Calculated properties

transition-state theory on r2SCAN+rVV10 gives the reaction SiH2Cl2(g) → SiHCl2* + H* (dissociative adsorption) at neighbouring atoms of two dimers in one row (bare Ge and bare Ge) on clean Ge(001) 2×1 (in-plane supercell area 2.56 nm²) (remark: this method missed its lab check on barriers) a log10 of the gas-surface reaction rate in s⁻¹ per free site at a reactant gas pressure of 1 Torr and 300 °C of 1.0, a log10 of the gas-surface reaction rate in s⁻¹ per free site at a reactant gas pressure of 1 Torr and 400 °C of 1.0, a log10 of the gas-surface reaction rate in s⁻¹ per free site at a reactant gas pressure of 1 Torr and 500 °C of 1.1, a log10 of the rate coefficient in s⁻¹ for crossing the barrier out of the adsorbed state at 300 °C of 8.0, a log10 of the rate coefficient in s⁻¹ for crossing the barrier out of the adsorbed state at 400 °C of 8.6 and a log10 of the rate coefficient in s⁻¹ for crossing the barrier out of the adsorbed state at 500 °C of 9.1.
self-consistent HSE06 on r2SCAN+rVV10 geometries gives a shorted thin-film capacitor of wurtzite-structured AlN(0001) with Ti-terminated TiC(111) as top and bottom electrodes (film: 8 cation layers, single domain, electrodes: cubic (B1) TiC strained to film, interfaces: abrupt) (remark: the same calculation in HSE06 missed its lab check; a hybrid is unreliable in the metal) an EC − EF at the interface that the polarisation points away from of 2.15 eV, an electron injection barrier at the electrode to which the polarization points of 3.06 eV, a p-type SBH (polarization away from the interface) of 3.54 eV and a hole barrier Φh at the interface with positive bound polarization charge of 2.64 eV.
PBEsol on HSE06 geometries predicts that Al on Si's site next to a vacancy of N in Si2N2O (space group Cmc21) (charge +1, spin 1/2, about C1 symmetry, nucleus: Al with 1 O at 1.67 Å and 2 N at 1.78 Å, part of the defect, 3.67 Å from the atom with the most spin) (remark: this charge is never the stable one; not fully relaxed) has an e²qQ/h of ²⁷Al of 29.6 MHz and a Voronoi spin population of the atom of 0.017 electrons.
harmonic transition-state theory on RPBE//rev-vdW-DF2 predicts that Mo(NH2)(CO)3* dissociation to Mo(NH2)(CO)2* + CO* on β-Mo2N(001) (Mo/N termination) has a log10(kf/s⁻¹) at 200 °C of 9.2, a log10(kf/s⁻¹) at 300 °C of 9.8 and a log10(kf/s⁻¹) at 400 °C of 10.2.